DFT results

Q: What does DFT-PBEsol give for F2Sr2Te (#139)?
A: The bulk modulus B is 51 GPa.

Q: What does MS0 give for AlLiMoOs (#216) (biaxial ε∥ = -2.4%, (001) plane)?
A: The electronic DOS in a window of about ±0.2 eV centered on the Fermi energy is 0.103 states/eV per atom, the strain-induced change in total energy is 13.98 meV/atom and the mean in-plane stress σ∥ (positive = tensile) is -6.668 GPa.

Q: What does DFT-PBEsol give for AgLa2Zn3Al4 (P-4m2)?
A: The theoretical energy band gap is 0.0 eV.

Task: estimate the DFT (r2SCAN) result for AuGaMgY (#216) (+2% strain along the [110] axis, no transverse cell relaxation).
Answer: theoretical energy band gap 0.0 eV

Task: estimate the MACE-MPA-0 (machine-learned potential) result for AgPd3 (#221) (biaxial ε∥ = -2.25%, (001) plane) (remark: without LO-TO splitting).
Answer: highest optical phonon frequency at Γ 191 1/cm

Task: estimate the DFT (LDA) result for Ga3In3N8Sc2 (#156).
Answer: electron band mass 0.17 m0

Task: estimate the hybrid DFT (HSE06) result for Al3BP3Sb (#156) (under 2 GPa).
Answer: theoretical energy band gap 0.0 eV

Task: estimate the PET-OMAD-S (machine-learned potential) result for ordered Sc0.8In0.2N (#87).
Answer: bulk modulus B 197 GPa